| compound | space group | system | functional | remark | result |
|---|---|---|---|---|---|
| elemental silver | Fm-3m, cubic | free-standing (111) nanofilm (thickness 0.95 nm), 4 atomic layers thick, [10-1] transport direction, T = 300 K | PBEsol on rescaled r2SCAN geometries | not checked against measurements | G_ball/W 11.6 G₀/nm; specific ballistic conductance Gb/A 0.959 ×10¹⁵ S/m²; Sharvin conductance per unit area relative to the bulk value 1.04; conductivity relative to bulk at the same constant relaxation time 0.984 |
| molybdenum phosphide | P-6m2, hexagonal | free-standing (0001) nanofilm (thickness 1.43 nm), 9 atomic layers, Mo-terminated on both sides, T = 300 K, transport along [1-100] | PBEsol on rescaled r2SCAN geometries | not checked against measurements | G_ball/W 11.4 G₀/nm; specific ballistic conductance Gb/A 0.623 ×10¹⁵ S/m²; Sharvin conductance per unit area relative to the bulk value 1.00; conductivity relative to bulk at the same constant relaxation time 0.596 |
| IrAl | Pm-3m | free-standing 3.14 nm thick (100) film, 21 atomic layers, both faces Al-terminated, 300 K, current along [011] | DFT (r2SCAN) | not checked against measurements; magnetic here, unlike the bulk, perhaps spuriously | G_ball/W 12.8 G₀/nm; specific ballistic conductance Gb/A 0.314 ×10¹⁵ S/m²; Sharvin conductance per unit area relative to the bulk value 1.03; conductivity relative to bulk at the same constant relaxation time 0.940; percentage of ballistic conductance carried by majority-spin electrons 61 % |
| NiSi2 | Fm-3m | free-standing 1.24 nm thick (111) film, 12 atomic layers, both faces Si-terminated and cut 0.78 Å above the next Ni layer, with 8 O atoms/nm² adsorbed in an ordered layer on the top face, 300 K, current along [1-21] | PBEsol on rescaled r2SCAN geometries | not checked against measurements | G_ball/W 7.41 G₀/nm; specific ballistic conductance Gb/A 0.461 ×10¹⁵ S/m²; Sharvin conductance per unit area relative to the bulk value 0.758; conductivity relative to bulk at the same constant relaxation time 0.575; ballistic conductance relative to the clean film along the same crystal direction 0.865 |
| copper | Fm-3m, cubic | free-standing (111) nanofilm (thickness 3.92 nm), 19 atomic layers thick, [1-21] transport direction, T = 300 K | DFT (r2SCAN) | not checked against measurements | Sharvin conductance per unit width with EF shifted by -0.2 eV 54.0 G₀/nm; Sharvin conductance per unit width with EF shifted by -0.1 eV 54.4 G₀/nm; Sharvin conductance per unit width with EF shifted by +0.1 eV 55.0 G₀/nm; Sharvin conductance per unit width with EF shifted by +0.2 eV 55.0 G₀/nm |
| cobalt aluminide | Pm-3m, cubic | free-standing (100) nanofilm (thickness 1.27 nm), 9 atomic layers, Al-terminated on both sides, T = 300 K, transport along [010] | r2SCAN on rescaled PBEsol geometries | not checked against measurements | Sharvin conductance per unit width with EF shifted by -0.2 eV 10.4 G₀/nm; Sharvin conductance per unit width with EF shifted by -0.1 eV 10.3 G₀/nm; Sharvin conductance per unit width with EF shifted by +0.1 eV 9.70 G₀/nm; Sharvin conductance per unit width with EF shifted by +0.2 eV 10.7 G₀/nm |
| titanium aluminide | P4/mmm, tetragonal | free-standing (111) nanofilm (thickness 0.46 nm), 2-atomic-layer film at 300 K, current flow parallel to [11-2], indexed in the four-atom cell setting | PBEsol on rescaled r2SCAN geometries | not checked against measurements; a lower magnetic state may have been missed | Sharvin conductance per unit width with EF shifted by -0.2 eV 4.21 G₀/nm; Sharvin conductance per unit width with EF shifted by -0.1 eV 4.03 G₀/nm; Sharvin conductance per unit width with EF shifted by +0.1 eV 3.95 G₀/nm; Sharvin conductance per unit width with EF shifted by +0.2 eV 4.37 G₀/nm |
| cobalt disilicide | Fm-3m, cubic | free-standing (111) nanofilm (thickness 3.07 nm), slab of 30 atomic planes cleaved to leave Si 0.77 Å above the underlying Co plane on each face, conduction along [10-1] at 300 K | PBEsol on rescaled r2SCAN geometries | not checked against measurements | G_ball/W 29.9 G₀/nm; specific ballistic conductance Gb/A 0.756 ×10¹⁵ S/m²; Sharvin conductance per unit area relative to the bulk value 0.941; conductivity relative to bulk at the same constant relaxation time 0.765 |
| ruthenium metal | P6_3/mmc, hexagonal | free-standing (11-20) nanofilm (thickness 0.41 nm), 3 atomic layers thick, [1-100] transport direction, T = 300 K | PBEsol + non-self-consistent spin-orbit coupling on rescaled r2SCAN geometries | not checked against measurements; functionals differ widely on its moments | Sharvin conductance per unit width with EF shifted by -0.2 eV 3.12 G₀/nm; Sharvin conductance per unit width with EF shifted by -0.1 eV 4.32 G₀/nm; Sharvin conductance per unit width with EF shifted by +0.1 eV 6.06 G₀/nm; Sharvin conductance per unit width with EF shifted by +0.2 eV 6.94 G₀/nm |
| tungsten | Im-3m, cubic | free-standing (111) nanofilm (thickness 0.73 nm), 8 atomic layers thick, [10-1] transport direction, T = 300 K | RPBE on rescaled r2SCAN geometries | not checked against measurements; functionals differ widely on its moments | G_ball/W 6.59 G₀/nm; specific ballistic conductance Gb/A 0.692 ×10¹⁵ S/m²; Sharvin conductance per unit area relative to the bulk value 0.844; conductivity relative to bulk at the same constant relaxation time 0.261; percentage of ballistic conductance carried by majority-spin electrons 53 % |
| tantalum metal | Im-3m, cubic | free-standing (111) nanofilm (thickness 0.48 nm), 5 atomic layers thick, [10-1] transport direction, T = 300 K | DFT (r2SCAN) | not checked against measurements; magnetic here, unlike the bulk, perhaps spuriously; functionals differ widely on its moments | G_ball/W 3.76 G₀/nm; specific ballistic conductance Gb/A 0.610 ×10¹⁵ S/m²; Sharvin conductance per unit area relative to the bulk value 0.359; conductivity relative to bulk at the same constant relaxation time 0.208; percentage of ballistic conductance from the spin channel that dominates transport 50 % |
| aluminum | Fm-3m, cubic | free-standing (111) nanofilm (thickness 2.3 nm), 10 atomic layers thick, [10-1] transport direction, T = 300 K | DFT (r2SCAN) | not checked against measurements | Sharvin conductance per unit width with EF shifted by -0.2 eV 34.2 G₀/nm; Sharvin conductance per unit width with EF shifted by -0.1 eV 35.1 G₀/nm; Sharvin conductance per unit width with EF shifted by +0.1 eV 34.7 G₀/nm; Sharvin conductance per unit width with EF shifted by +0.2 eV 35.5 G₀/nm |
| RuAl | Pm-3m | free-standing 2.95 nm thick (110) film, 14 atomic layers, with 7.9 O atoms/nm² adsorbed in an ordered layer on the top face, 300 K, current along [001] | PBEsol on rescaled r2SCAN geometries | not checked against measurements; functionals differ widely on its moments | Sharvin conductance per unit width with EF shifted by -0.2 eV 46.1 G₀/nm; Sharvin conductance per unit width with EF shifted by -0.1 eV 46.6 G₀/nm; Sharvin conductance per unit width with EF shifted by +0.1 eV 42.3 G₀/nm; Sharvin conductance per unit width with EF shifted by +0.2 eV 39.5 G₀/nm |
| gold | Fm-3m, cubic | free-standing (110) nanofilm (thickness 1.75 nm), 12 atomic layers thick, [001] transport direction, T = 300 K | PBEsol + non-self-consistent spin-orbit coupling on rescaled r2SCAN geometries | not checked against measurements | Sharvin conductance per unit width with EF shifted by -0.2 eV 15.5 G₀/nm; Sharvin conductance per unit width with EF shifted by -0.1 eV 15.6 G₀/nm; Sharvin conductance per unit width with EF shifted by +0.1 eV 16.0 G₀/nm; Sharvin conductance per unit width with EF shifted by +0.2 eV 16.3 G₀/nm |
| tungsten disilicide | I4/mmm, tetragonal | free-standing (110) nanofilm (thickness 0.45 nm), 2 atomic layers thick, [1-10] transport direction, T = 300 K | DFT (r2SCAN) | not checked against measurements | Sharvin conductance per unit width with EF shifted by -0.2 eV 2.61 G₀/nm; Sharvin conductance per unit width with EF shifted by -0.1 eV 2.92 G₀/nm; Sharvin conductance per unit width with EF shifted by +0.1 eV 4.71 G₀/nm; Sharvin conductance per unit width with EF shifted by +0.2 eV 4.52 G₀/nm |
| Os | P63/mmc | free-standing 3.09 nm thick (10-10) film, 26 atomic layers, both faces Os-terminated and cut 0.79 Å above the next layer, 300 K, current along [0001] | PBEsol on rescaled r2SCAN geometries | not checked against measurements; functionals differ widely on its moments | Sharvin conductance per unit width with EF shifted by -0.2 eV 44.1 G₀/nm; Sharvin conductance per unit width with EF shifted by -0.1 eV 42.6 G₀/nm; Sharvin conductance per unit width with EF shifted by +0.1 eV 41.8 G₀/nm; Sharvin conductance per unit width with EF shifted by +0.2 eV 41.4 G₀/nm |